LDA predicts that sulvanite Cu3VS4 in P-43m (remark: doubtful: it includes the strain energy of another functional's geometry) has a formation energy of -0.70 eV per atom.

r²SCAN+D3(BJ) predicts that cubic Al4As3P in P-43m (remark: doubtful: it includes the strain energy of another functional's geometry) has a formation energy of -0.63 eV per atom.

GGA-PBEsol gives tetragonal Ta4N4Se3S in I4mm a formation energy of -0.87 eV per atom.

GGA-PBEsol predicts that cubic CaTe2 in Pa-3 has a formation energy of -0.98 eV per atom.